First-principles data

Task: estimate the r²SCAN+rVV10 result for a Cl atom (in Cl4W; bonded to W, and to Ir of the surface; one of 3 alike) of the adsorbed product of the step WCl5 → WCl4* + Cl* on clean Ir(111) (coverage 0.98 × 10¹⁴ cm⁻²) (remark: the product may have lower forms).
Answer: bond distance R(Cl–W) 2.40 angstrom, distance from adsorbate Cl to the bonded surface Ir atom 2.45 angstrom and height z (z = 0 at the top heavy atom of the adsorbate-free surface) 2.5 angstrom

Q: What does r²SCAN+rVV10 give for a Cl atom (bonded to W, and to Hf of the surface) of intact adsorbed WCl6 on amorphous HfO2 surface at a coverage of 6.7 OH per nm² (coverage 0.84 × 10¹⁴ cm⁻²) (remark: one small patch, and a learned potential made the glass; at best metastable, as a reacted form is lower; a bond of the surface opens)?
A: The bond distance R(Cl–W) is 2.48 angstrom, the distance from adsorbate Cl to the bonded surface Hf atom is 2.98 angstrom and the height z (z = 0 at the top heavy atom of the adsorbate-free surface) is -0.7 angstrom.

Q: What does r²SCAN+rVV10 give for a Cl atom (in Cl4W; bonded to W, and to 2 Cu of the surface) of the adsorbed product of the step WCl5 → WCl4* + Cl* on clean Cu(111) (coverage 1.14 × 10¹⁴ cm⁻²) (remark: may be in another magnetic state; the product may have lower forms)?
A: The bond distance R(Cl–W) is 2.41 angstrom, the minimum Cl–Cu bond distance to the substrate is 2.52 angstrom, the length of the longest bond from chlorine to surface copper is 2.66 angstrom and the height z (z = 0 at the top heavy atom of the adsorbate-free surface) is 2.3 angstrom.

Q: What does r²SCAN+rVV10 give for a Cl atom (in Cl2W; bonded to W, and to 3 Mo of the surface) of reacted WCl6 (split into Cl2W (on Mo) and 4 × Cl (on Mo)) on clean Mo(110) (coverage 0.89 × 10¹⁴ cm⁻²) (remark: other products may be lower)?
A: The bond distance R(Cl–W) is 2.52 angstrom, the minimum Cl–Mo bond distance to the substrate is 2.61 angstrom, the length of the longest bond from chlorine to surface molybdenum is 2.68 angstrom and the height z (z = 0 at the top heavy atom of the adsorbate-free surface) is 2.1 angstrom.